Computed values

DFT (LDA) predicts that cubic VAg3 (space group No. 221) has a net magnetic moment μ of 0.84 μ_B/atom. DFT-r2SCAN predicts that tetragonal Li3Ni4O4F3 (space group No. 139) has a net magnetic moment μ of 0.00 μ_B/atom. DFT-PBE gives orthorhombic Ta4VFe5B5 (space group No. 59) a net magnetic moment μ of 0.20 μ_B/atom. DFT-r2SCAN predicts that tetragonal FeCu3Co4Mn4Ni4 (space group No. 107) (at 2.5 GPa) has a net magnetic moment μ of 1.60 μ_B/atom. HSEsol gives cubic Ba2OsGaO6 (space group No. 225) (on the lattice of Sr2OsGaO6) a net magnetic moment μ of 0.30 μ_B/atom. DFT-PBE predicts that CoNiSi2 (space group Pmm2) has a net magnetic moment μ of 0.08 μ_B/atom. DFT-PBE gives tetragonal CoPt6Si (space group No. 123) a net magnetic moment μ of 0.00 μ_B/atom. PBE+U predicts that KMn2Nb3O10 (space group P4/mmm) has a net magnetic moment μ of 0.62 μ_B/atom. DFT-PBEsol gives rhombohedral MnZnTe2 (space group No. 160) (remark: not the ground state) a net magnetic moment μ of 1.22 μ_B/atom. DFT-PBEsol gives Cu6FeGeS8 (space group F-43m) a net magnetic moment μ of 0.16 μ_B/atom. Measurements on CoPd (phase not stated) at ambient pressure find a saturation moment per atom of 1.16 μB. DFT-r2SCAN predicts that rhombohedral CoPd (space group No. 166) (at 3 GPa) has a net magnetic moment μ of 1.10 μ_B/atom. DFT-r2SCAN gives rhombohedral Fe3Nb4O12F2 (space group No. 166) a net magnetic moment μ of 0.57 μ_B/atom. DFT-PBEsol predicts that a sheet of HfVS4 (+2% biaxial strain in its plane) has a net magnetic moment μ of 0.17 μ_B/atom. r2SCAN+rVV10 predicts that orthorhombic VNbO4 (space group No. 51) (spins alternating (010) planes) has a net magnetic moment μ of 0.00 μ_B/atom. DFT-PBE gives tetragonal YCo9In2 (space group No. 127) a net magnetic moment μ of 0.98 μ_B/atom. LAK gives hexagonal CoBC (space group No. 187) a net magnetic moment μ of 0.65 μ_B/atom.